* Ba2 In6 Sn1 [No. 164]: PET-OMat-S (machine-learned potential) volume per atom 31.4 Å3/atom
* Al4 Co1 Pt1 Rh2 [No. 12]: r²SCAN volume per atom 13.1 Å3/atom
* Hf1 Pt4 S2 Se8 [No. 8]: rVV10 volume per atom 22.6 Å3/atom
* Ag1 S1 Sb1 [No. 62]: PET-MAD-S 1.6 (machine-learned potential) volume per atom 27.0 Å3/atom
* Al1 Au2 Pd2 [No. 139]: r²SCAN volume per atom 15.6 Å3/atom
* Ti3V2Al [Cmmm]: PET-MAD-S 1.6 (machine-learned potential) (remark: doubtful: it relaxed to a cell whose proportions differ from the given one's by over 8%) volume per atom 15.5 Å3/atom
* Sn1 Y1 [No. 11]: r²SCAN volume per atom 27.5 Å3/atom
* Ga1 Pd1 Sc3 Sn1 [No. 139]: GGA-PBEsol volume per atom 19.3 Å3/atom
* F8 Ni2 Sr1 Zn1 [No. 65]: r²SCAN+rVV10 volume per atom 12.9 Å3/atom
* Co1 Ru4 [No. 166]: GGA-PBEsol volume per atom 12.9 Å3/atom
* B1 Ge1 Mn6 Si1 [No. 174]: GGA-PBEsol volume per atom 10.7 Å3/atom
* LaFe2PN [Cmcm]: r²SCAN+rVV10 volume per atom 13.3 Å3/atom
* Mg3 S1 Se2 [No. 6]: MS1 volume per atom 25.2 Å3/atom
* In2 Lu5 O1 Sc1 [No. 107]: MACE-MPA-0 (machine-learned potential) volume per atom 23.1 Å3/atom
* Al2 Ba2 N1 P2 [No. 139]: SevenNet-0 (machine-learned potential) volume per atom 24.9 Å3/atom
* ordered Ba1.5Sr0.5CuAsO [No. 6]: r²SCAN+rVV10 volume per atom 23.4 Å3/atom
* Cu2 Ge1 Se3 Te1 Zn1 [No. 38]: r²SCAN volume per atom 23.1 Å3/atom
* In3 Ni2 Sb1 [No. 42]: GGA-PBEsol volume per atom 18.1 Å3/atom
* ordered Ta0.25Nb0.75Sn2 [No. 89]: GGA-PBEsol volume per atom 21.9 Å3/atom
* Mn1 Ta2 W1 [No. 51]: AM05 volume per atom 15.2 Å3/atom
* Ba4Sn2Bi5 [P2/m]: HISS volume per atom 37.8 Å3/atom
* As1 P2 Sr1 [No. 2]: GGA-PBEsol volume per atom 22.8 Å3/atom
* Ag1 Al1 Si1 Te4 [No. 82]: HSE volume per atom 31.0 Å3/atom
* ordered CdTe0.5S0.25Se0.25 [No. 8]: PET-OMat-S (machine-learned potential) volume per atom 32.0 Å3/atom
* B1 Ba1 F5 [No. 38]: HSE volume per atom 14.1 Å3/atom
* Ca1 Hg2 Mg1 S7 Zn3 [No. 8]: r²SCAN volume per atom 23.1 Å3/atom
* SrCuNiF6 [C2]: HSE volume per atom 14.2 Å3/atom
* AgHgPS4 [I-4]: PET-MAD-S 1.6 (machine-learned potential) volume per atom 24.6 Å3/atom
* Ta4RhSn [I422]: GGA-PBEsol volume per atom 17.9 Å3/atom
* Ca2 Cu4 Ga2 La1 [No. 12]: GGA-PBEsol volume per atom 19.5 Å3/atom
* FrLuS2 [P63/mmc]: GGA-PBEsol volume per atom 27.4 Å3/atom
* ordered CsPbI1.5Br1.5 [No. 26]: HSE volume per atom 44.0 Å3/atom